First-principles data

the Bethe-Salpeter equation (on r²SCAN's bands) run on TaSeF3 [Cc] finished: BSE-calculated electron–hole binding energy of the lowest-lying spin-singlet exciton = 1.458 eV, splitting between the lowest singlet and the lowest bright exciton = 5 meV, energy difference ΔE between the first non-dark singlet state and the lowest singlet state = 5 meV, total oscillator strength of the first bright excitonic transition = 0.41 per nm³, oscillator strength f of the lowest-energy bright exciton, maximized over light polarization = 1.2 per nm³, exciton singlet–triplet splitting = 201.5 meV